Within r2SCAN meta-GGA, Sr2ScO3 (Immm) is found to have a bulk modulus of 114 GPa.